Relaxed structures from a DFT study of Cu substituting for Ni at the coincidence interface of NiAl(110) with two sheets of graphene

They can include metastable forms and reference structures, such as a clean host or a free molecule. Learned potentials proposed many of the starting structures, and made any amorphous part.

A slab (Al54C80CuNi53), relaxed in r2SCAN+rVV10 with the first 58 atoms held:
188
Lattice="8.5725 0 0 0 12.1234 0 0 0 30.2" pbc="T T F"
C 2.044 1.199 9.864
C 3.47 1.199 9.864
C 6.331 1.199 9.865
C 7.757 1.199 9.866
C 1.327 2.412 9.865
C 4.187 2.412 9.863
C 5.614 2.412 9.862
C 8.474 2.412 9.865
C 2.045 3.624 9.863
C 3.47 3.624 9.86
C 6.331 3.624 9.861
C 7.756 3.624 9.864
C 1.327 4.836 9.861
C 4.188 4.836 9.86
C 5.614 4.836 9.861
C 8.475 4.836 9.862
C 2.044 6.049 9.86
C 3.47 6.049 9.861
C 6.331 6.049 9.863
C 7.757 6.049 9.862
C 1.327 7.261 9.861
C 4.188 7.262 9.86
C 5.614 7.262 9.861
C 8.475 7.261 9.862
C 2.045 8.473 9.863
C 3.47 8.473 9.86
C 6.331 8.473 9.861
C 7.756 8.473 9.864
C 1.327 9.686 9.865
C 4.187 9.686 9.863
C 5.614 9.685 9.862
C 8.474 9.686 9.865
C 2.044 10.899 9.864
C 3.47 10.899 9.864
C 6.331 10.898 9.865
C 7.757 10.898 9.866
C 1.327 12.11 9.864
C 4.188 12.11 9.863
C 5.613 12.11 9.865
C 8.475 12.11 9.866
Al 0.838 2.009 13.417
Al 3.696 2.007 13.418
Al 6.553 2.006 13.42
Al 0.839 6.049 13.422
Al 3.695 6.049 13.416
Al 6.554 6.049 13.416
Al 0.838 10.088 13.417
Al 3.696 10.09 13.418
Al 6.553 10.091 13.42
Ni 2.267 4.027 13.597
Ni 5.124 4.03 13.598
Ni 7.98 4.028 13.596
Ni 2.267 8.07 13.597
Ni 5.124 8.068 13.598
Ni 7.98 8.07 13.596
Ni 2.263 12.11 13.598
Ni 5.123 12.11 13.597
Ni 7.985 12.11 13.596
C 0.678 1.118 6.486
C 3.539 1.118 6.486
C 4.964 1.118 6.486
C 7.826 1.118 6.486
C 1.396 2.33 6.488
C 2.821 2.33 6.488
C 5.682 2.33 6.489
C 7.107 2.33 6.488
C 0.678 3.542 6.491
C 3.539 3.543 6.491
C 4.964 3.542 6.491
C 7.825 3.543 6.491
C 1.396 4.755 6.493
C 2.821 4.755 6.493
C 5.682 4.755 6.493
C 7.107 4.755 6.493
C 0.678 5.967 6.493
C 3.539 5.967 6.494
C 4.964 5.967 6.494
C 7.825 5.967 6.493
C 1.396 7.18 6.492
C 2.821 7.179 6.492
C 5.682 7.18 6.493
C 7.107 7.179 6.492
C 0.678 8.392 6.49
C 3.539 8.392 6.49
C 4.964 8.392 6.49
C 7.825 8.392 6.49
C 1.396 9.604 6.487
C 2.821 9.604 6.487
C 5.682 9.604 6.488
C 7.107 9.604 6.487
C 0.678 10.816 6.485
C 3.539 10.817 6.486
C 4.964 10.816 6.486
C 7.826 10.817 6.486
C 1.396 12.029 6.485
C 2.821 12.029 6.485
C 5.682 12.029 6.485
C 7.107 12.029 6.485
Ni 2.266 2.008 15.54
Ni 5.124 2.007 15.535
Ni 7.982 2.008 15.535
Al 0.837 4.028 15.51
Al 3.695 4.028 15.511
Al 6.553 4.028 15.511
Ni 2.267 6.05 15.534
Ni 5.124 6.048 15.532
Ni 7.981 6.048 15.532
Al 0.838 8.069 15.511
Al 3.694 8.069 15.512
Al 6.553 8.069 15.508
Ni 2.266 10.089 15.534
Ni 5.123 10.091 15.532
Ni 7.982 10.09 15.532
Al 0.837 12.111 15.512
Al 3.695 12.111 15.51
Al 6.553 12.111 15.51
Al 0.837 2.008 17.547
Al 3.696 2.007 17.547
Al 6.553 2.008 17.545
Ni 2.266 4.027 17.524
Ni 5.123 4.028 17.525
Ni 7.982 4.028 17.525
Al 0.836 6.048 17.544
Al 3.696 6.048 17.544
Al 6.552 6.047 17.544
Ni 2.266 8.069 17.532
Ni 5.13 8.069 17.518
Ni 7.975 8.069 17.518
Al 0.837 10.09 17.544
Al 3.696 10.091 17.544
Al 6.553 10.092 17.544
Ni 2.266 12.111 17.524
Ni 5.123 12.111 17.525
Ni 7.982 12.111 17.525
Al 0.824 8.069 19.541
Al 3.708 8.069 19.541
Ni 2.266 2.008 19.577
Ni 5.124 2.007 19.574
Ni 7.981 2.008 19.574
Al 0.837 4.026 19.556
Al 3.696 4.026 19.556
Al 6.552 4.028 19.554
Ni 2.266 6.043 19.568
Ni 5.126 6.048 19.573
Ni 7.98 6.048 19.573
Al 6.553 8.069 19.559
Ni 2.266 10.096 19.568
Ni 5.125 10.091 19.573
Ni 7.979 10.09 19.573
Al 0.836 12.113 19.556
Al 3.696 12.113 19.556
Al 6.553 12.111 19.554
Al 0.838 2.008 21.59
Al 3.695 2.008 21.59
Al 6.553 2.008 21.587
Ni 2.266 4.029 21.571
Ni 5.133 4.021 21.571
Ni 7.972 4.021 21.571
Al 0.821 6.024 21.588
Al 3.711 6.024 21.588
Al 6.552 6.051 21.59
Cu 2.266 8.069 21.614
Ni 5.125 8.069 21.574
Ni 7.98 8.069 21.574
Al 0.821 10.114 21.588
Al 3.711 10.115 21.588
Al 6.553 10.088 21.59
Ni 2.266 12.109 21.571
Ni 5.133 12.117 21.571
Ni 7.972 12.117 21.571
Ni 2.266 2.008 23.503
Ni 5.129 2.007 23.5
Ni 7.976 2.008 23.5
Ni 5.122 6.049 23.504
Ni 7.982 6.049 23.503
Ni 2.266 6.051 23.503
Ni 2.266 10.087 23.503
Ni 5.123 10.09 23.503
Ni 7.982 10.09 23.504
Al 0.835 4.025 23.691
Al 3.697 4.025 23.691
Al 6.552 4.031 23.698
Al 6.552 8.069 23.691
Al 0.835 12.114 23.691
Al 3.697 12.114 23.691
Al 6.553 12.108 23.698
Al 0.821 8.069 23.752
Al 3.712 8.069 23.752

A slab (Al54C80Ni54), relaxed in r2SCAN+rVV10 with the first 58 atoms held:
188
Lattice="8.5725 0 0 0 12.1234 0 0 0 30.2" pbc="T T F"
C 2.044 1.199 9.864
C 3.47 1.199 9.864
C 6.331 1.199 9.865
C 7.757 1.199 9.866
C 1.327 2.412 9.865
C 4.187 2.412 9.863
C 5.614 2.412 9.862
C 8.474 2.412 9.865
C 2.045 3.624 9.863
C 3.47 3.624 9.86
C 6.331 3.624 9.861
C 7.756 3.624 9.864
C 1.327 4.836 9.861
C 4.188 4.836 9.86
C 5.614 4.836 9.861
C 8.475 4.836 9.862
C 2.044 6.049 9.86
C 3.47 6.049 9.861
C 6.331 6.049 9.863
C 7.757 6.049 9.862
C 1.327 7.261 9.861
C 4.188 7.262 9.86
C 5.614 7.262 9.861
C 8.475 7.261 9.862
C 2.045 8.473 9.863
C 3.47 8.473 9.86
C 6.331 8.473 9.861
C 7.756 8.473 9.864
C 1.327 9.686 9.865
C 4.187 9.686 9.863
C 5.614 9.685 9.862
C 8.474 9.686 9.865
C 2.044 10.899 9.864
C 3.47 10.899 9.864
C 6.331 10.898 9.865
C 7.757 10.898 9.866
C 1.327 12.11 9.864
C 4.188 12.11 9.863
C 5.613 12.11 9.865
C 8.475 12.11 9.866
Al 0.838 2.009 13.417
Al 3.696 2.007 13.418
Al 6.553 2.006 13.42
Al 0.839 6.049 13.422
Al 3.695 6.049 13.416
Al 6.554 6.049 13.416
Al 0.838 10.088 13.417
Al 3.696 10.09 13.418
Al 6.553 10.091 13.42
Ni 2.267 4.027 13.597
Ni 5.124 4.03 13.598
Ni 7.98 4.028 13.596
Ni 2.267 8.07 13.597
Ni 5.124 8.068 13.598
Ni 7.98 8.07 13.596
Ni 2.263 12.11 13.598
Ni 5.123 12.11 13.597
Ni 7.985 12.11 13.596
C 0.678 1.208 6.492
C 3.539 1.208 6.492
C 4.964 1.208 6.492
C 7.826 1.208 6.492
C 1.396 2.42 6.491
C 2.821 2.42 6.491
C 5.683 2.42 6.491
C 7.107 2.42 6.491
C 0.678 3.632 6.49
C 3.539 3.633 6.49
C 4.964 3.632 6.49
C 7.826 3.633 6.491
C 1.396 4.845 6.49
C 2.821 4.845 6.49
C 5.683 4.845 6.49
C 7.107 4.845 6.49
C 0.678 6.057 6.49
C 3.539 6.057 6.49
C 4.964 6.057 6.49
C 7.826 6.057 6.49
C 1.396 7.27 6.49
C 2.821 7.27 6.49
C 5.683 7.27 6.49
C 7.107 7.27 6.49
C 0.678 8.482 6.49
C 3.539 8.482 6.49
C 4.964 8.482 6.49
C 7.826 8.482 6.491
C 1.396 9.694 6.491
C 2.821 9.694 6.491
C 5.683 9.694 6.491
C 7.107 9.694 6.491
C 0.678 10.906 6.492
C 3.539 10.907 6.492
C 4.964 10.906 6.492
C 7.826 10.907 6.492
C 1.396 12.119 6.492
C 2.821 12.119 6.492
C 5.683 12.119 6.492
C 7.107 12.119 6.492
Ni 2.266 2.008 15.534
Ni 5.124 2.007 15.534
Ni 7.982 2.008 15.534
Al 0.837 4.029 15.511
Al 3.695 4.028 15.512
Al 6.553 4.028 15.512
Ni 2.267 6.049 15.534
Ni 5.124 6.049 15.533
Ni 7.981 6.049 15.534
Al 0.837 8.069 15.511
Al 3.695 8.069 15.512
Al 6.553 8.069 15.512
Ni 2.266 10.09 15.534
Ni 5.124 10.09 15.534
Ni 7.982 10.09 15.534
Al 0.837 12.11 15.513
Al 3.695 12.11 15.511
Al 6.553 12.111 15.511
Al 0.837 2.008 17.545
Al 3.695 2.008 17.545
Al 6.553 2.008 17.545
Ni 2.266 4.029 17.525
Ni 5.124 4.028 17.526
Ni 7.981 4.028 17.526
Al 0.837 6.049 17.544
Al 3.695 6.049 17.545
Al 6.552 6.049 17.545
Ni 2.266 8.069 17.526
Ni 5.124 8.07 17.526
Ni 7.981 8.069 17.526
Al 0.837 10.09 17.545
Al 3.695 10.09 17.545
Al 6.553 10.09 17.545
Ni 2.266 12.111 17.526
Ni 5.124 12.111 17.525
Ni 7.981 12.111 17.526
Ni 2.266 2.008 19.573
Ni 5.124 2.008 19.573
Ni 7.981 2.008 19.573
Al 0.837 4.029 19.555
Al 3.695 4.029 19.555
Al 6.553 4.029 19.555
Ni 2.266 6.049 19.573
Ni 5.124 6.049 19.573
Ni 7.981 6.049 19.573
Al 0.837 8.07 19.555
Al 3.695 8.07 19.555
Al 6.553 8.07 19.555
Ni 2.266 10.09 19.573
Ni 5.124 10.09 19.573
Ni 7.981 10.09 19.573
Al 0.837 12.111 19.555
Al 3.695 12.111 19.555
Al 6.552 12.111 19.555
Al 0.837 2.008 21.586
Al 3.695 2.008 21.586
Al 6.552 2.008 21.586
Ni 2.266 4.029 21.568
Ni 5.124 4.029 21.568
Ni 7.981 4.029 21.568
Al 0.837 6.049 21.586
Al 3.695 6.049 21.586
Al 6.553 6.049 21.586
Ni 2.266 8.07 21.569
Ni 5.124 8.07 21.569
Ni 7.981 8.07 21.569
Al 0.837 10.09 21.586
Al 3.695 10.09 21.586
Al 6.552 10.09 21.586
Ni 2.266 12.111 21.569
Ni 5.124 12.111 21.569
Ni 7.981 12.111 21.569
Ni 2.266 2.008 23.497
Ni 5.124 2.008 23.497
Ni 7.981 2.008 23.497
Ni 2.266 6.049 23.497
Ni 5.124 6.049 23.497
Ni 7.981 6.049 23.497
Ni 2.266 10.09 23.497
Ni 5.124 10.09 23.497
Ni 7.981 10.09 23.497
Al 0.837 4.029 23.69
Al 3.695 4.029 23.69
Al 6.552 4.029 23.69
Al 0.837 8.07 23.69
Al 3.695 8.07 23.69
Al 6.553 8.07 23.69
Al 0.837 12.111 23.69
Al 3.695 12.111 23.69
Al 6.552 12.111 23.69
